Computed values

Task: estimate the DFT (PBE) result for the (11-20) surface of Ba2AgAuBi2 (P-6m2) (5.0 Å film).
Answer: mean distance to the nearest neighbour 2.962 Å, distance between the film's outermost nuclei 3.106 Å and shortest distance between two atoms 2.811 Å

Q: What does DFT (PBE) give for the (100) surface of Ca3GaAl2Sb (Imm2) (4.3 Å film)?
A: The mean distance to the nearest neighbour is 2.845 Å, the distance between the film's outermost nuclei is 3.587 Å and the shortest distance between two atoms is 2.454 Å.

Q: What does PBE+D3(BJ) give for a two-dimensional (2D) nanosheet of PtAsBr (P3m1) (1-layer)?
A: The mean distance to the nearest neighbour is 2.549 Å, the height between the outermost atoms is 3.084 Å and the lattice constant a is 3.589 Å.

Q: What does DFT (PBE) give for the (001) surface of TiMo2Si6 (C222) (film 19.5 angstroms in thickness)?
A: The mean distance to the nearest neighbour is 2.519 Å, the distance between the film's outermost nuclei is 17.46 Å and the shortest distance between two atoms is 2.445 Å.

Q: What does DFT (r2SCAN) give for the (11-20) surface of ferroelectric LiNbO3 (R3c) (7.7 Å film)?
A: The mean distance to the nearest neighbour is 1.876 Å, the distance between the film's outermost nuclei is 7.915 Å and the shortest distance between two atoms is 1.758 Å.

Task: estimate the DFT (PBE) result for the (001) surface of Ti2Ag (I4/mmm) (film 18.1 angstroms in thickness).
Answer: mean distance to the nearest neighbour 2.851 Å, distance between the film's outermost nuclei 16.05 Å and shortest distance between two atoms 2.793 Å

Task: estimate the DFT (PBE) result for the (11-20) surface of NbSiC2 (R3m) (film 4.8 angstroms in thickness).
Answer: mean distance to the nearest neighbour 1.895 Å, distance between the film's outermost nuclei 3.343 Å and shortest distance between two atoms 1.825 Å

Task: estimate the DFT (PBEsol) result for the (010) surface of NbW4 (Fmmm) (film 6.7 angstroms in thickness).
Answer: mean distance to the nearest neighbour 2.698 Å, distance between the film's outermost nuclei 4.656 Å and shortest distance between two atoms 2.675 Å

Q: What does DFT (PBEsol) give for the (010) surface of InGaSb2 (Cm) (film 11.4 angstroms in thickness)?
A: The mean distance to the nearest neighbour is 2.873 Å, the distance between the film's outermost nuclei is 9.419 Å and the shortest distance between two atoms is 2.811 Å.

Task: estimate the DFT (PBEsol) result for the (10-10) surface of CoFe (R-3m) (film 3.6 angstroms in thickness).
Answer: mean distance to the nearest neighbour 2.392 Å, distance between the film's outermost nuclei 2.259 Å and shortest distance between two atoms 2.376 Å

Q: What does DFT (PBEsol) give for the (110) surface of anatase TiO2 (film 6.7 angstroms in thickness)?
A: The mean distance to the nearest neighbour is 1.844 Å, the distance between the film's outermost nuclei is 5.580 Å and the shortest distance between two atoms is 1.784 Å.

Task: estimate the DFT (PBE) result for the (11-20) surface of CdHgSe2 (P3m1) (film 8.8 angstroms in thickness).
Answer: mean distance to the nearest neighbour 2.635 Å, distance between the film's outermost nuclei 7.011 Å and shortest distance between two atoms 2.603 Å

Task: estimate the DFT (PBEsol) result for the (001) surface of NbO2 (C2/m) (film 12.6 angstroms in thickness).
Answer: mean distance to the nearest neighbour 1.917 Å, distance between the film's outermost nuclei 10.68 Å and shortest distance between two atoms 1.781 Å

Q: What does DFT-LDA give for the (11-20) surface of InAl2BSb4 (R3m) (film 8.4 angstroms in thickness)?
A: The mean distance to the nearest neighbour is 2.500 Å, the distance between the film's outermost nuclei is 7.413 Å and the shortest distance between two atoms is 2.220 Å.

Q: What does DFT (PBEsol) give for the (0001) surface of VGe2 (P6222) (film 6.6 angstroms in thickness)?
A: The mean distance to the nearest neighbour is 2.566 Å, the distance between the film's outermost nuclei is 4.617 Å and the shortest distance between two atoms is 2.480 Å.

Task: estimate the DFT (r2SCAN) result for the (001) surface of CoWP (Pnma) (film 13.4 angstroms in thickness).
Answer: mean distance to the nearest neighbour 2.236 Å, distance between the film's outermost nuclei 12.14 Å and shortest distance between two atoms 2.142 Å

Task: estimate the PBE+D3(BJ) result for a two-dimensional (2D) nanosheet of Bi3SbTe6 (Pm) (1-layer).
Answer: mean distance to the nearest neighbour 3.056 Å, height between the outermost atoms 7.563 Å, lattice constant a 4.319 Å and lattice constant b 7.493 Å

Task: estimate the PBE+D3(BJ) result for a two-dimensional (2D) nanosheet of WMo2Re2S10 (Cm) (1-layer).
Answer: mean distance to the nearest neighbour 2.383 Å, height between the outermost atoms 3.256 Å, lattice constant a 3.100 Å and lattice constant b 28.02 Å

Task: estimate the DFT-LDA result for the (110) surface of Ti2AgIn (P4mm) (film 7.0 angstroms in thickness).
Answer: mean distance to the nearest neighbour 2.727 Å, distance between the film's outermost nuclei 5.224 Å and shortest distance between two atoms 2.602 Å

Q: What does DFT (PBEsol) give for the (001) surface of Co3Pd2 (C2/m) (film 8.2 angstroms in thickness)?
A: The mean distance to the nearest neighbour is 2.442 Å, the distance between the film's outermost nuclei is 7.268 Å and the shortest distance between two atoms is 2.391 Å.

Task: estimate the DFT (PBEsol) result for the (110) surface of Sc3InAlN5 (I4mm) (6.7 Å film).
Answer: mean distance to the nearest neighbour 2.111 Å, distance between the film's outermost nuclei 4.662 Å and shortest distance between two atoms 1.931 Å

Q: What does DFT (PBEsol) give for the (010) surface of NbPt2 (Immm) (film 9.9 angstroms in thickness)?
A: The mean distance to the nearest neighbour is 2.741 Å, the distance between the film's outermost nuclei is 7.907 Å and the shortest distance between two atoms is 2.702 Å.

Task: estimate the DFT (PBE) result for the (110) surface of NiCuAl2 (P4/mmm) (6.2 Å film).
Answer: mean distance to the nearest neighbour 2.496 Å, distance between the film's outermost nuclei 4.282 Å and shortest distance between two atoms 2.416 Å

Q: What does DFT (PBEsol) give for the (010) surface of ScAl2In3N6 (C2/m) (film 14.1 angstroms in thickness)?
A: The mean distance to the nearest neighbour is 2.086 Å, the distance between the film's outermost nuclei is 12.88 Å and the shortest distance between two atoms is 1.941 Å.